DFT results

P substituting for Se (site 3 of 4) in Mn3Se4Te2 (space group P3m1) (1 in 16) was studied in r2SCAN+rVV10, where its unit-cell edge length a equals 3.672 angstrom, its c lattice constant equals 17.23 angstrom, its ⟨d⟩ from the doped site to its 3 NNs equals 2.401 angstrom and its volumetric strain based on volume per atom equals -1.058 %. Within r2SCAN, Zn substituting for Ga (site 2 of 2) in BaGa4O7 (space group Pmn21) (1 in 16) is found to have a unit-cell edge length a of 13.09 angstrom, a unit-cell parameter b of 5.239 angstrom, a c lattice constant of 4.987 angstrom, a ⟨d⟩ from the doped site to its 4 NNs of 1.916 angstrom and a volumetric strain based on volume per atom of -0.089 %. Within r2SCAN, Sn substituting for Al in Zr3AlC2 MAX phase (space group P63/mmc) (1 in 6) is found to have a unit-cell edge length a of 3.341 angstrom, a c lattice constant of 19.93 angstrom, a ⟨d⟩ from the doped site to its 12 NNs of 3.215 angstrom and a volumetric strain based on volume per atom of 0.350 %. Within r2SCAN, Si6 Ti3 V2 Zr1 (space group Pm, monoclinic) is found to have a unit-cell edge length a of 4.217 angstrom, a unit-cell parameter b of 3.851 angstrom and a c lattice constant of 10.65 angstrom.